Q: What does r²SCAN give for ordered Sr0.5Ca1.5Si (P2_1/m)?
A: The D_calc is 2.53 g/cc, the signed distance to the hull of all other phases (positive above) is 4 meV atom⁻¹ and the cohesive energy (E_coh) is 3.44 eV atom⁻¹.

Task: estimate the r2SCAN+rVV10 result for Y6Se2S3 (R-3m).
Answer: D_calc 5.10 g/cc, signed distance to the hull of all other phases (positive above) 11 meV atom⁻¹, cohesive energy (E_coh) 5.70 eV atom⁻¹ and D(EF) 0.50 per eV per atom

Task: estimate the vdW-DF3-opt2 result for LiNbO3-type zinc metatitanate (R3c).
Answer: D_calc 5.18 g/cc and signed distance to the hull of all other phases (positive above) 36 meV atom⁻¹
Experiment gives ZnTiO3 (R-3) a density of 5.12 g/cm³ (298 K).

Q: What does r2SCAN+rVV10 give for Ba3OP3Ta (Pnma)?
A: The D_calc is 4.85 g/cc, the signed distance to the hull of all other phases (positive above) is -49 meV atom⁻¹ and the cohesive energy (E_coh) is 5.27 eV atom⁻¹.

Task: estimate the r²SCAN result for Sb2SnTe3 (P3m1).
Answer: D_calc 6.23 g/cc, signed distance to the hull of all other phases (positive above) 7 meV atom⁻¹, cohesive energy (E_coh) 2.68 eV atom⁻¹ and D(EF) 0.02 per eV per atom

Q: What does r2SCAN+D4 give for AsSe2 (C2)?
A: The D_calc is 4.78 g/cc and the signed distance to the hull of all other phases (positive above) is 15 meV atom⁻¹.

Task: estimate the r²SCAN result for Mg3V2O8 (R-3m).
Answer: D_calc 3.53 g/cc, signed distance to the hull of all other phases (positive above) 19 meV atom⁻¹ and cohesive energy (E_coh) 5.68 eV atom⁻¹
As measured, Mg3V2O8 (orthorhombic, Cmce) has a density of 3.473 g/cm³ (calculated from unit cell, X-ray).

Task: estimate the r²SCAN result for LaMo5O8 (P21/c).
Answer: D_calc 7.66 g/cc, signed distance to the hull of all other phases (positive above) -78 meV atom⁻¹ and cohesive energy (E_coh) 6.15 eV atom⁻¹